wurtzite-structured Ga₀.₆₇Sc₀.₃₃N(0001) thin film with rhenium (0001) top and bottom electrodes shorted together, 8 cation planes across the film, ordered cation sublattice with zigzag chains of the minority species, film's in-plane lattice imposed on hcp Re, no domain walls | LDA on r²SCAN+rVV10 geometries (remark: not checked against measurements; an interface reacted) | E⊥ in the film (normal to the film plane, negative if opposing P): 0.6 MV/cm
Ru/o-Hf₀.₅Zr₀.₅O₂/Ru stack in short circuit ((111)-oriented Pca2_1 film, (0001)-oriented metal), 6 cation planes thick, ordered alloy, hcp Ru strained to fit the film, abrupt single-domain model, polarization counted from cubic fluorite, with Hf in place of all the outermost cations at its top interface, polarized away from the top interface | TASK on r²SCAN+rVV10 geometries (remark: not checked against measurements) | E⊥ in the film (normal to the film plane, negative if opposing P): 2.0 MV/cm